Computed values

Q: What does rVV10 give for Au2Bi2O2SSe in P4mm (on the lattice of Ag2Bi2O2SSe) (remark: without LO-TO splitting)?
A: The top optical phonon is 388 cm⁻¹.